Computed values

Crystal  Space group  Functional  Result
monoclinic Zn4MgSe2STe2  Cm  HSE06  mean Se–neighbor distance (4 nearest neighbors) 2.507 Å; mean S–neighbor distance (4 nearest neighbors) 2.419 Å
Cu2HgSiSSe3  Cm  r2SCAN  mean Se–neighbor distance (4 nearest neighbors) 2.457 Å
monoclinic Zn2Mg2SeS3  C2  r2SCAN  mean Se–neighbor distance (4 nearest neighbors) 2.498 Å; mean S–neighbor distance (4 nearest neighbors) 2.400 Å
monoclinic Y4Te3SeF4  Cm  r2SCAN  mean Se–neighbor distance (4 nearest neighbors) 2.868 Å; mean Te–neighbor distance (4 nearest neighbors) 3.028 Å
AgCuIn2Se2Te2  C2  r2SCAN  mean Se–neighbor distance (4 nearest neighbors) 2.602 Å
Zn3Se2O  Cmc21  r2SCAN  mean Se–neighbor distance (4 nearest neighbors) 2.455 Å
monoclinic InMg2NaSe3S  Cm  HSE06  mean Se–neighbor distance (4 nearest neighbors) 2.646 Å; mean S–neighbor distance (4 nearest neighbors) 2.534 Å
monoclinic Al2AgLiTe2Se2  C2  HSE06  mean Se–neighbor distance (4 nearest neighbors) 2.518 Å; mean Te–neighbor distance (4 nearest neighbors) 2.693 Å